We ran r2SCAN on C2 Hf4 P1 Sn1 (space group P-6m2) and found that its DOS at the Fermi level (SOC included) is 0.23 per eV per atom.
When La2 Ni5 Pt5 (space group Pmmm) is calculated with r2SCAN, the DOS at the Fermi level (SOC included) is 0.69 per eV per atom and the cohesive energy with SOC is 5.26 eV per atom.
We ran r2SCAN on WNi9Sb2 (space group P4/mmm) and found that its DOS at the Fermi level (SOC included) is 0.84 per eV per atom.
We ran r2SCAN on Au2 Ga4 Y1 (space group Pnma) and found that its DOS at the Fermi level (SOC included) is 0.25 per eV per atom.
We ran r2SCAN on Cu1 Pd2 Pt8 (space group C2/m) and found that its DOS at the Fermi level (SOC included) is 1.21 per eV per atom.
We ran r2SCAN on Li1 Mn1 O1 Te1 (space group Pmma) and found that its DOS at the Fermi level (SOC included) is 0.22 per eV per atom.
We ran r2SCAN on Co1 Pd1 Sn1 Ti1 (space group I-4m2) and found that its DOS at the Fermi level (SOC included) is 0.40 per eV per atom.
When In4 La6 Pt13 (space group Im-3m) is calculated with r2SCAN, the DOS at the Fermi level (SOC included) is 0.37 per eV per atom.
When FePdOTe (space group P4/nmm) is calculated with r2SCAN, the DOS at the Fermi level (SOC included) is 0.47 per eV per atom.
When Bi2 Sb1 Zr3 (space group Cmcm) is calculated with r2SCAN+rVV10, the DOS at the Fermi level (SOC included) is 0.54 per eV per atom.
We ran r2SCAN on Al4 Au4 Ca3 (space group Immm) and found that its DOS at the Fermi level (SOC included) is 0.44 per eV per atom.
We ran r2SCAN on Au1 Cu4 Pd3 (space group P4/mmm) and found that its DOS at the Fermi level (SOC included) is 0.26 per eV per atom.
We ran r2SCAN on VWRh6 (space group P4/mmm) and found that its DOS at the Fermi level (SOC included) is 0.58 per eV per atom and its cohesive energy with SOC is 5.80 eV per atom.
We ran r2SCAN+rVV10 on As1 Sb1 Sr1 (space group Pm) and found that its DOS at the Fermi level (SOC included) is 0.015 per eV per atom.
When Ag1 Pt5 Sc4 (space group P4/mmm) is calculated with r2SCAN, the DOS at the Fermi level (SOC included) is 0.36 per eV per atom.
We ran r2SCAN on La2Pt3CuSn4 (space group P-4m2) and found that its DOS at the Fermi level (SOC included) is 0.42 per eV per atom.
When Cu1 Pt1 Sb1 (space group Cmce) is calculated with r2SCAN, the DOS at the Fermi level (SOC included) is 0.36 per eV per atom.
When Y2Sb (space group I4/mmm) is calculated with r2SCAN+rVV10, the DOS at the Fermi level (SOC included) is 0.83 per eV per atom.
When Pd2 Sn1 Y1 (space group P21/m) is calculated with r2SCAN, the DOS at the Fermi level (SOC included) is 0.42 per eV per atom.
We ran r2SCAN+rVV10 on S2 Sb5 Se5 (space group C2/m) and found that its DOS at the Fermi level (SOC included) is 0.19 per eV per atom.
When Al1 Au2 Nb2 (space group Cmmm) is calculated with r2SCAN, the DOS at the Fermi level (SOC included) is 0.68 per eV per atom.
We ran r2SCAN on La2 Pt8 Si1 (space group Amm2) and found that its DOS at the Fermi level (SOC included) is 0.45 per eV per atom and its cohesive energy with SOC is 5.86 eV per atom.
We ran r2SCAN+rVV10 on Sr3BiSe4 (space group I4/mmm) and found that its DOS at the Fermi level (SOC included) is 0.11 per eV per atom.
When Mn1 Ta1 V1 (space group Imma) is calculated with r2SCAN, the DOS at the Fermi level (SOC included) is 0.52 per eV per atom and the cohesive energy with SOC is 5.30 eV per atom.